compound	space group	case	expt.	method	remark	work function [eV]
hcp K	P63/mmc	(0001) surface, 3.9 Å film	K (bcc, Im-3m): work function = 2.3 eV (polycrystal, photoelectric)	PBE	doubtful: the k-mesh, or the interpolation on it, may be too coarse	2.51
cubic Sn3Y	-	(111) face, 8.0 Å film	-	r2SCAN	-	4.06
Bi4SSe5	-	Sn substituting for Bi (site 2 of 4) in a sheet, 1 in 8	-	PBE	doubtful	5.19
Heusler AlRu2Ti	Fm-3m	(110) face, 12.8 Å film	-	PBE	-	4.38
OsO2	P4_2/mnm	(001) face, 8.0 Å film	-	PW91	-	3.87
YInN2	P4/mmm	(110) surface, 9.5 Å film	-	LDA	-	4.01
W2GeSi	P-6m2	(11-20) face, 9.4 Å film	-	r2SCAN	-	4.58
LiFeP	P4/nmm	(100) surface, 3.7 Å film	-	r2SCAN	doubtful	3.93
SnCu2Ag	Pmn2_1	(100) face, 6.7 Å film	-	PBE	-	4.62
Ta2AsP	Imm2	(100) face, 6.7 Å film	-	LDA	-	5.00
Mn2Ba2OSe2F2	I4/mmm	(100) face, 6.4 Å film	-	PBEsol	-	2.89
SnSe	-	(110) film, about 11 Å thick, with S for the outermost Se	-	PW91	doubtful: the k-mesh, or the interpolation on it, may be too coarse	4.05
Au3Li	Pm-3m	(111) surface, 9.2 Å film	-	PW91	-	4.64
CrSn2	-	(0001) film, about 10 Å thick	-	PBEsol	-	4.17
AlB2P2As	P3m1	(11-20) surface, 10.0 Å film	-	r2SCAN	-	4.62
Mo2WTaS8	Cm	2D slab, 1 layer	-	r²SCAN+D3(BJ)	-	5.89
Ta3CN2	Ama2	(010) surface, 4.5 Å film	-	PBE	-	4.69
LiC6	P6/mmm	(10-10) face, 11.2 Å film	-	PBEsol	-	5.56
Bi2FeSe4	R-3m	2D slab, 2 layers	-	LDA	-	5.14
CoPt2Cu	Pmmm	(110) surface, 8.6 Å film	-	revPBE	-	4.99
Cu2SnS3	Cc	(010) surface, 5.7 Å film	-	LDA	doubtful	5.08
Mo2C	Pbcn	(001) face, 5.2 Å film	Mo2C (phase not stated): work function = 4.74 eV	PBEsol	-	3.76
orthorhombic TiNiSi	Pnma	(001) surface, 3.5 Å film	-	r2SCAN	-	3.83
AlB2-type MoB2	-	(11-20) face, 6.0 Å film	-	r2SCAN	-	5.33
B2 ScRu	Pm-3m	(110) surface, 9.1 Å film	-	r2SCAN	-	3.97
TaLuS2Se2	Pm	2D slab, 2 layers	-	LDA	doubtful	5.96
Sb2Te3	Immm	(100) face, 4.3 Å film	Sb2Te3 (R-3m): work function = 4.45 eV (bulk material value)	PBEsol	-	4.20
Ni	Fm-3m	(001) surface, 5.3 Å film	work function = 5.22 eV ((001) face)	PBE	-	4.90
NbW3S8	Cm	sheet, 1 layer	-	r²SCAN+D3(BJ)	-	5.92
α-AgF2	Pbca	sheet, 2 layers	-	LDA	-	7.18
WNb	Cmmm	(010) surface, 9.1 Å film	-	PBE	-	4.60
η-Ni3Ti	-	(0001) face, 10.3 Å film	-	PBEsol	-	5.16